Calculated properties

According to r2SCAN+rVV10, Cmcm ZrSi(010) on Fm-3m GeTe(100) has a shortest distance across the interface of 2.54 Å and an interface dipole Δ of 0.129 eV.

According to r2SCAN+rVV10, the rhombohedral double perovskite Ba2BiSbO6(01-12)/2H delafossite AgAlO2(10-10) interface has a shortest distance across the interface of 2.31 Å.

According to r2SCAN+rVV10, the cubic TiN(100)/antiferroelectric PbZrO3(001) interface has a shortest distance across the interface of 2.07 Å and an interface dipole Δ of 0.362 eV.

According to r2SCAN+rVV10, the trigonal Ta2C(10-10)/orthorhombic LaLuO3(111) interface has a shortest distance across the interface of 1.95 Å and an interface dipole Δ of 2.13 eV.